First-principles data

Calculations on a surface Ru atom (bonded to O and 9 Ru, and to C and Co of the adsorbate; 1.1 Å below the adsorbate-free surface's top heavy atom; one of 2 alike) beside intact adsorbed CoCp(CO)2 on Ru(0001) with one hcp-bound O atom per four top-layer Ru atoms (2×2 periodicity) (surface concentration Γ = 0.99 nm⁻²) with r2SCAN ΔSCF on r2SCAN+rVV10 geometries (remark: its lab check passed, but had no case like this) yield an E_B(Ru 3d5/2) (E_F = 0, calibrated to one experimental line) of 280.16 eV, a ΔBE(Ru 3d5/2) vs. the substrate peak of 0.17 eV, a Ru 3d5/2 core-level shift excluding final-state screening, relative to the same line of the substrate of 0.19 eV and a final-state contribution to the Ru 3d5/2 core-level shift relative to the substrate peak of -0.02 eV.